DFT results

At the r²SCAN+rVV10 level, lithiotantite (LiTa₃O₈) shows an E_form of -3.08 eV per atom.

At the PBEsol level, intermetallic Ru₂IrRhCo (C2/c, No. 15) shows an E_form of 0.06 eV per atom.

At the PBEsol level, rubidium sodium copper arsenide (RbNaCuAs) (Ama2, No. 40) shows an E_form of -0.25 eV per atom.

At the HSE06 level, intermetallic Sr₂RhZn (R3m, No. 160) (remark: doubtful: it includes the strain energy of another functional's geometry) shows an E_form of -0.39 eV per atom.

According to r2SCAN, intermetallic Ti₃WIr₂ (P4/mmm, No. 123) has an E_form of -0.69 eV per atom.

According to r2SCAN, tantalum tungsten gallium boride (Ta₂W₄GaB₇) (C2, No. 5) has an E_form of -0.22 eV per atom.

At the SevenNet-0 (machine-learned potential) level, strontium calcium zinc chloride (SrCaZn₂Cl₈) (I-4, No. 82) shows an E_form of -1.86 eV per atom.

At the PBEsol level, calcium magnesium niobium nitride (Ca₃MgNb₂N₆) (P1, No. 1) shows an E_form of -1.26 eV per atom.

According to LDA, Pd3AuIn (Cmcm) (remark: doubtful: it includes the strain energy of another functional's geometry) has an E_form of -0.26 eV per atom.

According to HSE06, palladium platinum germanide (Pd₃PtGe₂) (C2/c, No. 15) (remark: doubtful: it includes the strain energy of another functional's geometry) has an E_form of -0.66 eV per atom.

At the HSE06 level, Ba₂SiS₄ (Ama2, No. 40) (remark: doubtful: it includes the strain energy of another functional's geometry) shows an E_form of -1.74 eV per atom.

At the rVV10 level, zirconium aluminum niobium carbide (ZrAlNb₂C₃) (Cm, No. 8) (remark: doubtful: it includes the strain energy of another functional's geometry) shows an E_form of -0.31 eV per atom.

According to PBEsol, Ir2NiRu5Cu4 (Cm) has an E_form of 0.15 eV per atom.

According to r2SCAN, titanium iron arsenide (TiFeAs) (P-62m, No. 189) has an E_form of -0.57 eV per atom.

At the r²SCAN+D3(BJ) level, Cs₂MoOF₅ (I4mm, No. 107) (remark: doubtful: it includes the strain energy of another functional's geometry) shows an E_form of -2.91 eV per atom.

According to PBEsol, MgHg₄STeSe₃ (Pm, No. 6) has an E_form of -0.34 eV per atom.

At the PBEsol level, CoSbTe (P2₁/c, No. 14) shows an E_form of -0.29 eV per atom.

According to LDA, intermetallic Ca₂MgRh₂ (P4/mbm, No. 127) (remark: doubtful: it includes the strain energy of another functional's geometry) has an E_form of -0.35 eV per atom.

At the rSCAN level, zinc bismuth iodide (Zn₃BiI₃) (Pm, No. 6) (remark: doubtful: it includes the strain energy of another functional's geometry) shows an E_form of -0.47 eV per atom.

According to r²SCAN+SOC, platinum germanide (PtGe₂) (Fm-3m, No. 225) has an E_form of -0.26 eV per atom.

According to TM, W₂O₃I₄ (C2/m, No. 12) (remark: doubtful: it includes the strain energy of another functional's geometry) has an E_form of -1.17 eV per atom.

According to MACE-MPA-0 (machine-learned potential), HfCrAs (P-62m) (remark: doubtful: it relaxed to a cell whose proportions differ from the given one's by over 8%) has an E_form of -0.60 eV per atom.

At the PBEsol level, La3SmN4 (Pm-3m) shows an E_form of -1.30 eV per atom.

At the HSE06+D3(BJ) level, Ta₂ZnBr₂Cl₄ (C2/m, No. 12) (remark: doubtful: it includes the strain energy of another functional's geometry) shows an E_form of -1.02 eV per atom.

At the WC level, PbN₃Br (Pnma, No. 62) (remark: doubtful: it includes the strain energy of another functional's geometry) shows an E_form of -0.10 eV per atom.

At the vdW-DF3-opt2 level, intermetallic Ir₃RhSn₂ (Pmn2₁, No. 31) (remark: doubtful: it includes the strain energy of another functional's geometry) shows an E_form of -0.05 eV per atom.

According to PBEsol, MnPtRhPd6 (Cm) (remark: not the ground state) has an E_form of -0.07 eV per atom.

According to r²SCAN+rVV10, Si₂Te₃ (P-31m, No. 162) has an E_form of 0.00 eV per atom. In the lab, Si2Te3 (P-31c) shows a formation enthalpy of -18.3 kcal/mol (mass spectrometry of vapour).

According to WC, Zr2TaNb2Fe (C2/m) (remark: doubtful: it includes the strain energy of another functional's geometry) has an E_form of -0.09 eV per atom.

At the r2SCAN level, intermetallic Zr₁₂Mn₂CuAu (Cmmm, No. 65) shows an E_form of -0.05 eV per atom.

At the r²SCAN+D3(BJ) level, two-layer pseudowollastonite (CaSiO3) (C2/c) shows an E_form of -3.30 eV per atom. As measured, it has a formation enthalpy of -389.2 kcal/mol, or -3.375 eV/atom (pseudowollastonite, 298 K).

At the r²SCAN+SOC level, strontium magnesium palladium antimonide (Sr₂MgPd₄Sb₃) (P-4m2, No. 115) (remark: doubtful: it includes the strain energy of another functional's geometry) shows an E_form of -0.86 eV per atom.